Calculated properties

MnFe₃Te₄ (space group P-42m)
functional: r²SCAN
N(E) within ~0.2 eV of EF: 0.672 states/eV per atom
spin polarization P close to the Fermi level: 17.43 %
highest spin magnetic moment among all atomic sites: 3.952 μB

SbSe (space group Imm2), -1.5% biaxial strain in the (010) plane
functional: TM
N(E) within ~0.2 eV of EF: 0.078 states/eV per atom

WAlO4 (space group Cmmm)
functional: SCAN
N(E) within ~0.2 eV of EF: 0.145 states/eV per atom

CrVNbN3 (space group I4mm)
functional: DFT-LDA
N(E) within ~0.2 eV of EF: 0.657 states/eV per atom
spin polarization P close to the Fermi level: -7.95 %
highest spin magnetic moment among all atomic sites: 1.638 μB
magneto-crystalline anisotropy energy per atom (positive values indicate an easy axis): 0.019 meV per atom
MAE density (easy axis if positive): 0.328 MJ/m³
orbital magnetic moment of the most magnetic element: -0.035 μB

ordered W₃Se₀.₅S₁.₅ (space group Amm2)
functional: r2SCAN+rVV10
N(E) within ~0.2 eV of EF: 0.671 states/eV per atom

SrAuAs (space group P-6m2)
functional: r²SCAN
N(E) within ~0.2 eV of EF: 0.197 states/eV per atom
⟨vF⟩: 3.799 10⁵ m/s

Co₂S (space group Cmcm), at 2 GPa
functional: vdW-DF
N(E) within ~0.2 eV of EF: 0.936 states/eV per atom

Zr₆WSb₂ (space group P-62m)
functional: r²SCAN
N(E) within ~0.2 eV of EF: 0.739 states/eV per atom
Voigt–Reuss–Hill shear modulus: 40.53 GPa
VRH Young's modulus: 108.9 GPa
elastic constant C11: 163.9 GPa
elastic constant C12: 120.4 GPa
elastic constant C13: 82.39 GPa

Ru₄PtNi (space group P3m1)
functional: GGA-PBEsol
N(E) within ~0.2 eV of EF: 0.997 states/eV per atom

Zr2AuGa3 (space group R-3m), +2.4% biaxial strain in the (11-20) plane
functional: WC
N(E) within ~0.2 eV of EF: 0.553 states/eV per atom

MgTaRu2 (space group Fm-3m)
functional: r²SCAN
N(E) within ~0.2 eV of EF: 0.716 states/eV per atom
⟨vF⟩: 4.247 10⁵ m/s
Voigt–Reuss–Hill shear modulus: 97.20 GPa
VRH Young's modulus: 253.4 GPa
elastic constant C11: 350.8 GPa
elastic constant C12: 147.1 GPa

ZrFeSi (space group P4/nmm), on the lattice of LuFeSi
functional: HSE
N(E) within ~0.2 eV of EF: 0.297 states/eV per atom
Voigt–Reuss–Hill shear modulus: 80.04 GPa
VRH Young's modulus: 188.4 GPa
elastic constant C11: 226.5 GPa
elastic constant C12: 42.61 GPa
elastic constant C13: 46.59 GPa

CaRhFeGe₂ (space group I-4m2)
functional: AM05
N(E) within ~0.2 eV of EF: 0.632 states/eV per atom
spin polarization P close to the Fermi level: -40.53 %
highest spin magnetic moment among all atomic sites: 0.615 μB

YB₂C (space group Pmma), on the lattice of UB2C
functional: HISS
N(E) within ~0.2 eV of EF: 0.184 states/eV per atom

ordered Sc₂In₀.₅Ga₀.₅N (space group P-6m2)
functional: DFT-LDA
N(E) within ~0.2 eV of EF: 0.523 states/eV per atom

Y₃CoZn₂ (space group P4/mmm), at 1 GPa
functional: r²SCAN
remark: doubtful: the average over energy may be far from the value at the Fermi level itself, and can even change the other way
N(E) within ~0.2 eV of EF: 0.633 states/eV per atom